Calculated properties

We ran r2SCAN on CsFeMoO5 in P21, #4 and found that its net magnetic moment is 0.00 μB/atom.